## amorphous Si3N4 with 4.3 NH2 and 4.3 NH per nm², reaction N-H* + Ru(EtCp)2 → N-Ru(EtCp)* + EtCpH (Ru(EtCp)2 = bis(ethylcyclopentadienyl)ruthenium) at a full inhibitor layer of benzotriazole (bound by benzotriazole + NH2* → C6H4N3* + NH3; 3.4 per nm²), less one molecule per cell,, 1.16 nm² cell, gas at 10 Pa
transition-state theory on rev-vdW-DF2//r2SCAN+rVV10 results
remark: not checked against measurements; its edge-sharing tetrahedra may be unusually reactive; one patch of a glass that a learned potential made; the slab has a lower form; with estimated vibrations
Arrhenius activation energy of the reaction from the adsorbed state (250 °C): 2.80 eV
log10 of the rate constant of the reaction from the adsorbed state in s⁻¹ (250 °C): -14.1
log10 of the reverse rate constant in s⁻¹ (250 °C): 6.1
Arrhenius activation energy of desorption of the gaseous product (250 °C): 0.66 eV
log10 of the rate constant of desorption of the gaseous product in s⁻¹ (250 °C): 12.1
log10 of the reaction probability per collision (250 °C): -24.3